Calculated properties

Formula; Space group; Case; Functional; Remark; Result; measured
MoNbN2; P-3m1; P = 15 GPa; r²SCAN; -; average DOS within approximately ±0.2 eV of the Fermi level 0.349 states/eV per atom; -
ZnMg6S7; R-3m; under uniaxial strain of +2% in the [0001] direction; PBEsol+D3(BJ); -; CBM effective mass 0.40 m0; -
Zn2SeTe; R3m; under uniaxial strain of +2% in the [0001] direction; LDA; -; V/N 24.8 Å^3/atom; -
GaIn3TeSe3; P3m1; under uniaxial strain of -1% in the [0001] direction; HSE06@PBE; -; theoretical band gap Eg 0.86 eV; -
NiMnNa2O4; I-4m2; under biaxial strain of -2.4% in the (100) plane; PBEsol; -; theoretical band gap Eg 0.00 eV; -
rock-salt ZrC; Fm-3m; -; PBEsol; -; "a-axis lattice constant 4.669 Å; density ρ 6.737 g/cc; average distance from each atom to its closest neighbor 2.334 Å"; a = 4.693 Å (fcc), density = 6.46 g/cm³ (fcc)
HgCdSe2; P3m1; +4.5% shear strain between [1-100] and [0001]; PBEsol; -; "average distance from each atom to its closest neighbor 2.646 Å; shortest bond length from Cd to its first coordination sphere 2.639 Å; maximum distance from Cd to its first-shell neighbors 2.653 Å"; -
Hf2Si; R-3m; same cell size and shape as Ti2Si; rev-vdW-DF2; without LO-TO splitting; ω_max(Γ) 458 cm^-1; -
Pb3H5Br; Cmc21; P = 4.5 GPa; r²SCAN; -; V/N 15.8 Å^3/atom; -
BiAgCs2Cl6 double perovskite; Fm-3m; under biaxial strain of -3.6% in the (111) plane; GLLB-SC; -; CBM effective mass 0.38 m0; -
AlInP2; P-4m2; under uniaxial strain of -1% in the [001] direction; GFN1-xTB (tight binding); -; V/N 23.7 Å^3/atom; -
SnSSe; -; 2D sheet; GLLB-SC; doubtful; CBM effective mass 0.36 m0; -
Bi2PrO4I; P4/mmm; under uniaxial strain of -1% in the [100] direction; SevenNet-l3i5 (machine-learned potential); -; "total energy per atom referenced to zero strain 0.652 meV per atom; σ_uniaxial (tensile > 0) -1.047 GPa"; -
ZnCdO2; R3m; -; LDA; doubtful: it includes the strain energy of another functional's geometry; formation energy -1.41 eV atom⁻¹; -
Ge3N4; P31c; -; PBE; -; CBM effective mass 0.24 m0; -
olivine-type SnMg2S4; -; -; HSE06@PBE; -; theoretical band gap Eg 3.10 eV; band gap = 2.05 eV (orthorhombic, approximate)
PbGe3; P3m1; -; PET-MAD-S 1.6 (machine-learned potential); -; softest optical mode frequency at q = 0 (negative if unstable) 28.08 cm^-1; -
MgPbLi2P2O8; P-3; uniaxial [11-20] strain of +1.6%, laterally clamped; HSE06@PBE; -; theoretical band gap Eg 6.35 eV; -
Ge3Si3N8; Pm; -; PBEsol; -; theoretical lowest direct bandgap 3.328 eV; -
KNaNb2O6; R3; -; PBEsol; -; V/N 12.6 Å^3/atom; -
ErS; Fm-3m; under uniaxial strain of +1.2% in the [001] direction; MACE-MPA-0 (machine-learned potential); not the ground state; "total energy per atom referenced to zero strain 1.922 meV per atom; σ_uniaxial (tensile > 0) 2.463 GPa"; -
Zn8Au5; I-43m; same cell size and shape as Cu5Zn8; RPBE; -; theoretical band gap Eg 0.00 eV; -
Ti2CaBaO6; P4mm; under biaxial strain of +1.5% in the (001) plane; MACE-MPA-0 (machine-learned potential); -; V/N 12.7 Å^3/atom; -
ZnBiF6; R-3; -1.2% uniaxial strain along [0001]; PBEsol; -; "average DOS within approximately ±0.2 eV of the Fermi level 0.241 states/eV per atom; total energy per atom referenced to zero strain 0.354 meV per atom; σ_uniaxial (tensile > 0) -0.455 GPa"; -
CuZnSn2O6; R3; -; PBE; -; V/N 11.8 Å^3/atom; -
Ge2C3; R3m; under biaxial strain of -2.25% in the (0001) plane; r²SCAN+rVV10; -; out-of-plane strain ε⊥ for the (0001) orientation -0.210 %; -
PdCoSi2; P21/m; under +1.2% shear between [100] and [010]; PBE; -; "average DOS within approximately ±0.2 eV of the Fermi level 0.329 states/eV per atom; total energy per atom referenced to zero strain 0.612 meV per atom; shear component of the stress tensor 1.219 GPa"; -
NiFe2; Fm-3m; -; PBEsol; -; "average DOS within approximately ±0.2 eV of the Fermi level 1.102 states/eV per atom; mean Fermi speed 2.665 10⁵ m/s; spin polarization near the Fermi level -74.15 %; maximum atom-resolved spin moment 2.759 Bohr magnetons; stiffness matrix element C11 180.3 GPa; stiffness matrix element C12 140.8 GPa"; -
Ga6Se7; P21/m; -; PET-OMAD-S (machine-learned potential); doubtful: it relaxed to a cell whose proportions differ from the given one's by over 8%; V/N 22.0 Å^3/atom; -
baddeleyite-type TiO2; P21/c; -; r²SCAN; -; "a-axis lattice constant 4.810 Å; cell parameter along the b axis 4.876 Å; length of lattice vector c 5.038 Å; density ρ 4.557 g/cc; average distance from each atom to its closest neighbor 1.918 Å; angle between the a and c axes of the conventional cell 99.84 deg"; density = 4.72 g/cm³ (akaogiite)
GeSi7; Pmm2; under +1.5% shear between [100] and [010]; GFN1-xTB (tight binding); -; "total energy per atom referenced to zero strain 0.515 meV per atom; shear component of the stress tensor 0.493 GPa"; -
CsRbCd2F6; Fm-3m; -2% uniaxial strain along [111]; PBE; -; V/N 18.5 Å^3/atom; -